Simulation summary

cesium thallium titanium oxide CsTlTi₂O₅ [Cm] / r²SCAN / highest Γ-point phonon frequency without LO–TO splitting: 867 cm^-1 / phonon frequency ω of the strongest Raman-active mode with 120 < ω < 400 cm⁻¹: 268 cm^-1 / absolute Raman efficiency of the dominant line in the 120–400 cm⁻¹ window: 270.4 10⁻⁹ per cm and steradian / differential Raman cross-section per unit volume summed over all non-LO lines between 120 and 400 cm⁻¹: 663.5 10⁻⁹ per cm and steradian / area of the dominant Raman band in the 120–400 cm⁻¹ window normalised to the whole-spectrum area: 22 %
K₃WO₃(PO₄) [C2/m] / r²SCAN / highest Γ-point phonon frequency without LO–TO splitting: 1147 cm^-1 / phonon frequency ω of the strongest Raman-active mode with 120 < ω < 400 cm⁻¹: 363 cm^-1 / absolute Raman efficiency of the dominant line in the 120–400 cm⁻¹ window: 21.6 10⁻⁹ per cm and steradian / differential Raman cross-section per unit volume summed over all non-LO lines between 120 and 400 cm⁻¹: 101.1 10⁻⁹ per cm and steradian / area of the dominant Raman band in the 120–400 cm⁻¹ window normalised to the whole-spectrum area: 7 %
NaCo(CO₃)₂ [R3̄] / r²SCAN / highest Γ-point phonon frequency without LO–TO splitting: 1435 cm^-1 / position of the strongest IR band: 1378 cm^-1 / ratio of strongest-line to total infrared intensity (I_max/I_tot): 86 % / integrated intensity of the strongest infrared band: 8202 km/mol per formula unit / volume-normalized sum of all IR mode intensities: 98.90 km/mol per Å³
intermetallic Lu₅YNiCu₃ [Cm] / r²SCAN / highest Γ-point phonon frequency without LO–TO splitting: 174 cm^-1 / lowest optical phonon frequency: 53 cm^-1 / frequency of Y vibrating in phase with its periodic images: 115 cm^-1